compound & space group & system & method & result \\
\hline
LuZr5Ge4 & P4/m & (100) surface & the study of adsorption in HSE06 (starting from r2SCAN's structures) & CO adsorption energy (HSE06) -2.877 eV \\
Ta3Nb2Ge4 & P21/c & (100) surface & r2SCAN meta-GGA & workfunction 4.71 eV \\
NaInTe2 & I4/mcm & - & r2SCAN meta-GGA & ΔEf -0.75 eV atom⁻¹ \\
Ag₂BeSiO₄ & Pca2₁, no. 29 & - & HSE06 hybrid DFT & calculated minimum vertical gap between the valence and conduction bands 2.32 eV; calculated fundamental gap including spin–orbit effects 2.29 eV \\
Mg₂CdZnS₄ & Pmn2₁, no. 31 & (100) surface plane & r2SCAN meta-GGA & surface energy σ 0.56 J m-2 \\
V₂TcRu & Fm3̄m, no. 225 & - & r2SCAN meta-GGA & compression modulus 260 GPa \\
MgTi₅N₆ & C2/m, no. 12 & - & r2SCAN meta-GGA & Ead of O using r²SCAN -0.50 eV \\
TiMoTc & Cmcm, no. 63 & (010) surface plane & r2SCAN+rVV10 & surface energy σ 3.18 J m-2 \\